wurtzite AlN in P63mc, O on N's site next to Ti on Al's site, charge 0, spin 1, about Cs symmetry, nucleus: Ti with 3 N at 2.06 to 2.14 Å and 1 O at 2.16 Å, part of the defect and with the most spin
functional: r2SCAN on HSE06 geometries
remark: not checked against measurements
CQ(⁴⁷Ti): -12.1 MHz